Simulation summary

- Sn3Se4Te2 (P-3m1), +2% biaxial strain in the (0001) plane: DFT (LDA) (remark: doubtful: the k-mesh, or the interpolation on it, may be too coarse) DOS within ~0.2 eV of EF 0.345 states/eV per atom
- Mn2As (No. 129), +2.4% uniaxial strain along [110]: MACE-MPA-0 (machine-learned potential) elastic strain energy 3.997 meV atom⁻¹, σ (uniaxial, tension positive) 3.681 GPa